Simulation summary

* Zn2Sb(BO3)3 [P-3c1]: r²SCAN+rVV10 average electron effective mass 0.77 m_0